| Formula | System | Method | Remark | Activation barrier for moving 10 Å from the ground-state site [eV] |
|---|---|---|---|---|
| interstitial Rh in a bond-switching model of normal-density amorphous SiO2 | q = 0, mean over supercells | DD-PBE0 on r²SCAN geometries | not checked against measurements; the glass is a bond-switching model | 1.00 |
| Ni interstitial in a-As2Se3 | q = 0, mean over supercells | PBEsol on r²SCAN geometries | not checked against measurements; a learned potential made the glass; the guest binds to a flaw of the glass in some cells | 1.07 |
| an extra Co atom in amorphous Na2Si2O5 | charge +2, mean over cells | DD-PBE0 on r²SCAN geometries | not checked against measurements; a learned potential made the glass; a lower path may be missing | 2.02 |
| an extra Ni atom in organosilicate glass (SiCOH) with CH2 as a quarter of its bridges | charge 0, mean over cells | PBEsol on r²SCAN geometries | not checked against measurements; the glass is a bond-switching model | 1.11 |
| Rh interstitial in a-Y2Si2O7 | q = +1, mean over supercells | DD-PBE0 on r²SCAN geometries | not checked against measurements; a learned potential made the glass | 2.75 |
| Mo interstitial in a-Y2Si2O7 | q = +2, mean over supercells | PBEsol on r²SCAN geometries | not checked against measurements; a learned potential made the glass; a lower path may be missing | 3.02 |
| one extra Sr atom in amorphous SiC:H containing 42% H | q = 0, mean over supercells | DD-PBE0 on r²SCAN geometries | not checked against measurements; the glass is a bond-switching model; a lower path may be missing | 2.92 |
| one extra Ir atom in amorphous SiC:H containing 42% H | q = 0, mean over supercells | r²SCAN+rVV10 on r²SCAN geometries | not checked against measurements; the glass is a bond-switching model; a lower path may be missing; charge or spin leaves the guest in some cells | 3.98 |
| one extra Ag atom in carbon-doped silicon oxide (SiCOH) with a 1:3 methyl-to-Si ratio | q = +1, mean over supercells | r²SCAN | not checked against measurements; the glass is a bond-switching model | 0.52 |